At the HSE level, Si on Hf's site next to Zr on Hf's site in HfO2 in Pca21 (charge +1, spin 1/2, about C1 symmetry, nucleus: Hf with 7 O at 2.05 to 2.32 Å, 3.54 Å from the atom with the most spin) (remark: the electron may be partly the host's own; the isotropic part lacks core polarization) shows a Hf-177 isotropic HFCC of -5.14 MHz and an axial part (A∥ − A_iso)/2 of the ¹⁷⁷Hf hyperfine tensor of 0.17 MHz.